Calculated properties

rutile (titania), substitutional Zn on the Ti site, q = -2 / r²SCAN (remark: such values missed their lab check, which had only other elements) / initial-state Ti 2p binding-energy shift from the perfect crystal (mean over 2 atoms 2.9 Å from the defect's centre) -0.19 eV / initial-state Ti 2p binding-energy shift from the perfect crystal (mean over 3 atoms 3.5 Å from the defect's centre) -0.16 eV